Q: What does GGA-PBEsol give for a H interstitial defect in YPd2Si2 (space group I4/mmm, No. 139)?
A: The binding energy (BE) of one additional H atom is -0.32 eV, the volume change on inserting one H atom is 1.9 Å³ and the Δμ_tot of the cell upon incorporation of a single H atom is 0.00 μB.

Q: What does r²SCAN give for interstitial H in Sc5TaN6 (space group C2/m)?
A: The binding energy (BE) of one additional H atom is -1.59 eV, the volume change on inserting one H atom is 3.7 Å³ and the Δμ_tot of the cell upon incorporation of a single H atom is 0.00 μB.

Q: What does r²SCAN give for a H interstitial defect in LuPdAl (space group P-62m, No. 189)?
A: The binding energy (BE) of one additional H atom is 0.48 eV, the volume change on inserting one H atom is 2.4 Å³ and the Δμ_tot of the cell upon incorporation of a single H atom is 0.00 μB.

Task: estimate the r²SCAN result for a H interstitial defect in Ba2NiUO6 (space group Fm-3m, No. 225).
Answer: binding energy (BE) of one additional H atom -0.40 eV, volume change on inserting one H atom 7.4 Å³ and Δμ_tot of the cell upon incorporation of a single H atom 0.99 μB

Q: What does r²SCAN give for a H interstitial defect in Sr2LaPt (space group P4/nmm, No. 129)?
A: The binding energy (BE) of one additional H atom is 1.06 eV, the volume change on inserting one H atom is -0.5 Å³ and the Δμ_tot of the cell upon incorporation of a single H atom is 0.78 μB.

Q: What does DFT-LDA give for interstitial H in Ta3B2 (space group P4/mbm)?
A: The binding energy (BE) of one additional H atom is 0.04 eV, the volume change on inserting one H atom is 2.5 Å³ and the Δμ_tot of the cell upon incorporation of a single H atom is 0.00 μB.

Q: What does r²SCAN give for a H interstitial defect in beta-silicon nitride?
A: The binding energy (BE) of one additional H atom is -2.43 eV, the volume change on inserting one H atom is 0.5 Å³ and the Δμ_tot of the cell upon incorporation of a single H atom is 1 μB.

Q: What does r²SCAN give for a H interstitial defect in Ca6MnN5 (space group P6_3/mcm, No. 193)?
A: The binding energy (BE) of one additional H atom is -0.01 eV, the volume change on inserting one H atom is 0.3 Å³ and the Δμ_tot of the cell upon incorporation of a single H atom is 1 μB.

Q: What does r²SCAN give for interstitial H in Zr2AlN (space group P63/mmc)?
A: The binding energy (BE) of one additional H atom is 0.26 eV, the volume change on inserting one H atom is -0.4 Å³ and the Δμ_tot of the cell upon incorporation of a single H atom is 0.00 μB.

Task: estimate the r²SCAN result for a H interstitial defect in Y3Zn7Ga4 (space group C2/m, No. 12).
Answer: binding energy (BE) of one additional H atom -0.15 eV, volume change on inserting one H atom 1.6 Å³ and Δμ_tot of the cell upon incorporation of a single H atom 0.00 μB

Q: What does r²SCAN give for a H interstitial defect in ordered Zr0.75Ti0.25N (space group R-3m, No. 166)?
A: The binding energy (BE) of one additional H atom is -1.49 eV, the volume change on inserting one H atom is 3.0 Å³ and the Δμ_tot of the cell upon incorporation of a single H atom is 0.00 μB.

Q: What does r²SCAN give for a H interstitial defect in Ba2Sc2O5 (space group Pbam, No. 55)?
A: The binding energy (BE) of one additional H atom is -1.31 eV, the volume change on inserting one H atom is 8.3 Å³ and the Δμ_tot of the cell upon incorporation of a single H atom is 1 μB.

Q: What does r²SCAN give for a H interstitial defect in Ti4TaN4 (space group I4/m, No. 87)?
A: The binding energy (BE) of one additional H atom is 0.48 eV, the volume change on inserting one H atom is 0.1 Å³ and the Δμ_tot of the cell upon incorporation of a single H atom is 0.00 μB.

Q: What does r²SCAN give for a H interstitial defect in Sc3GeN2 (space group P6_3/mmc, No. 194)?
A: The binding energy (BE) of one additional H atom is -0.35 eV, the volume change on inserting one H atom is 1.5 Å³ and the Δμ_tot of the cell upon incorporation of a single H atom is 0.00 μB.

Task: estimate the r²SCAN result for interstitial H in PrPdCd (space group P-62m) (remark: 4f moments left out).
Answer: binding energy (BE) of one additional H atom 0.31 eV, volume change on inserting one H atom 3.8 Å³ and Δμ_tot of the cell upon incorporation of a single H atom 0.00 μB

Q: What does r²SCAN give for a H interstitial defect in Mg2Cd3In6 (space group P-1, No. 2)?
A: The binding energy (BE) of one additional H atom is -0.44 eV, the volume change on inserting one H atom is 4.8 Å³ and the Δμ_tot of the cell upon incorporation of a single H atom is 0.00 μB.